DFT results

## Fe-Ni-Ir compound Fe4Ni15Ir (P4/mmm)
r2SCAN meta-GGA results
formation enthalpy: -0.1 eV per atom